We ran transition-state theory on r2SCAN+rVV10 on the reaction [C6H5N]H* + Y(MeCp)3 → [C6H5N]Y(MeCp)2* + MeCpH (Y(MeCp)3 = tris(methylcyclopentadienyl)yttrium) at a full inhibitor layer of aniline (bound by aniline + OH* → C6H6N* + H2O; 4.2 per nm²), less one molecule per cell, on OH-terminated amorphous HfO₂ (6.7 OH nm⁻²) (1.19 nm² cell, gas at 10 Pa) (remark: not checked against measurements; an unconfirmed saddle; one patch of a glass that a learned potential made; the separated products may be too high; with estimated vibrations) and found that its base-10 logarithm of the per-site net rate in s⁻¹ at 150 °C, assuming no competing reactions is -18.7, its base-10 logarithm of the per-site net rate in s⁻¹ at 250 °C, assuming no competing reactions is -15.8 and its base-10 logarithm of the per-site net rate in s⁻¹ at 350 °C, assuming no competing reactions is -13.8.
We ran transition-state theory on rev-vdW-DF2//r2SCAN+rVV10 on the reaction O-[C10H23Si]* + Hf(NMe2)4 → O-Hf(NMe2)3* + [C10H23Si]NMe2 (Hf(NMe2)4 = tetrakis(dimethylamido)hafnium) at a full inhibitor layer of (dimethylamino)dimethyl(octyl)silane (bound by SiMe2(nOct)(NMe2) + H* → SiC10H23* + C2H7N; 2.8 per nm²), less one molecule per cell, on OH-terminated amorphous SiO₂ (4.1 OH nm⁻²) (1.45 nm² cell, gas at 10 Pa) (remark: not checked against measurements; a higher saddle may lie on the way; an unconfirmed saddle; one patch of a glass that a learned potential made; other bonds change too; the reference layer relaxed to a lower form; the separated products may be too high; the slab has a lower form; with estimated vibrations) and found that its base-10 logarithm of the per-site net rate in s⁻¹ at 150 °C, assuming no competing reactions is -28.6, its base-10 logarithm of the per-site net rate in s⁻¹ at 250 °C, assuming no competing reactions is -24.3 and its base-10 logarithm of the per-site net rate in s⁻¹ at 350 °C, assuming no competing reactions is -21.4.
When the reaction Ru(acac)2(CO)2 → Ru(acac)2(CO)* + CO* (Ru(acac)2(CO)2 = bis(acetylacetonato)dicarbonylruthenium) at a full inhibitor layer of butanethiol (bound by BuSH → C4H9S* + ½ H2; 5.7 per nm²) on clean Ru(0001) surface (1.57 nm² cell, gas at 10 Pa) is calculated with transition-state theory on rev-vdW-DF2//r2SCAN+rVV10 (remark: not checked against measurements; a surface atom is drawn up, over an unknown barrier; from a constrained structure, not a true saddle; the final products' energy is unknown; with estimated vibrations), the base-10 logarithm of the per-site net rate in s⁻¹ at 150 °C, assuming no competing reactions is -69.1, the base-10 logarithm of the per-site net rate in s⁻¹ at 250 °C, assuming no competing reactions is -56.6 and the base-10 logarithm of the per-site net rate in s⁻¹ at 350 °C, assuming no competing reactions is -48.0.
When the reaction [C6H5S]* + Mo(CO)6 → [C6H5S]Mo(CO)5* + CO at a full inhibitor layer of benzenethiol (bound by PhSH → C6H5S* + ½ H2; 2.8 per nm²), less one molecule per cell, on bare TiN(100) surface (1.78 nm² cell, gas at 10 Pa) is calculated with transition-state theory on r2SCAN+rVV10 (remark: not checked against measurements; its electronic state is in doubt; with estimated vibrations), the base-10 logarithm of the per-site net rate in s⁻¹ at 150 °C, assuming no competing reactions is -5.8, the base-10 logarithm of the per-site net rate in s⁻¹ at 250 °C, assuming no competing reactions is -5.1 and the base-10 logarithm of the per-site net rate in s⁻¹ at 350 °C, assuming no competing reactions is -4.6.